Crystal, Space group, Functional, net magnetization [μB per atom]
Ag5BiCl12, P-1, r2SCAN+rVV10, 0.00
tetragonal YZr2Co2, I4/mmm, r2SCAN, 0.00